{"formula": "gaseous SiCl2(NMe2)", "case": "name: dichloro(dimethylamido)silicon", "xc": "binary-encounter-Bethe (BEB) theory on Hartree-Fock orbitals with an ωB97M-V threshold", "remark": "not checked against measurements", "electron-impact TICS at 8 eV [Å²]": 0.0408, "electron-impact TICS at 10 eV [Å²]": 0.317, "electron-impact TICS at 12 eV [Å²]": 0.701, "electron-impact TICS at 15 eV [Å²]": 2.07, "electron-impact TICS at 20 eV [Å²]": 5.71, "electron-impact TICS at 30 eV [Å²]": 11.0}
{"formula": "gaseous WI", "case": "name: tungsten monoiodide", "xc": "binary-encounter-Bethe (BEB) theory on Hartree-Fock orbitals with an ωB97M-V threshold", "remark": "not checked against measurements; its ionization threshold is unsure; Hartree-Fock's electronic state may differ from DFT's", "electron-impact TICS at 8 eV [Å²]": 0.0811, "electron-impact TICS at 10 eV [Å²]": 0.819, "electron-impact TICS at 12 eV [Å²]": 2.36, "electron-impact TICS at 15 eV [Å²]": 4.84, "electron-impact TICS at 20 eV [Å²]": 7.73, "electron-impact TICS at 30 eV [Å²]": 10.7}